DFT (r2SCAN) run on Pd₇GeAs₂ [I4/mmm, no. 139] finished: ε′(633 nm) = -6.8, ε″(633 nm) = 21
DFT (r2SCAN) run on Ag₅Y₆ [Immm, no. 71] finished: ε′(633 nm) = -4.6, ε″(633 nm) = 8.4
DFT (r2SCAN) run on Ca2Rh2ZnSn3 [Cm] finished: ε′(633 nm) = -1.2, ε″(633 nm) = 13
DFT (r2SCAN) run on Ni₆SbTe₂ [I4mm, no. 107] finished: ε′(633 nm) = -6.1, ε″(633 nm) = 13
DFT (r2SCAN) run on Ti₃CO₂ [Fddd, no. 70] finished: ε′(633 nm) = -12, ε″(633 nm) = 14
DFT (r2SCAN) run on Rh₂YbSi₂ [I4/mmm, no. 139] finished: ε′(633 nm) = -1.7, ε″(633 nm) = 17
r2SCAN+rVV10 run on CoPtTe4 [C2/m] finished: ε′(633 nm) = 1.6, ε″(633 nm) = 23
DFT (r2SCAN) run on RuZr₃Sc₃Te₂ [P6̄2m, no. 189] finished: ε′(633 nm) = -0.28, ε″(633 nm) = 16
DFT (r2SCAN) run on Al₃PdIr₂Sc₃ [P6̄2m, no. 189] finished: ε′(633 nm) = -0.28, ε″(633 nm) = 20
DFT (r2SCAN) run on AuGaSn [F-43m] finished: ε′(633 nm) = -21, ε″(633 nm) = 39
DFT (r2SCAN) run on Ag₃MgSc [Cmcm, no. 63] finished: ε′(633 nm) = -5.8, ε″(633 nm) = 12
DFT (r2SCAN) run on SnPt₂Mg₆ [Immm, no. 71] finished: ε′(633 nm) = -19, ε″(633 nm) = 17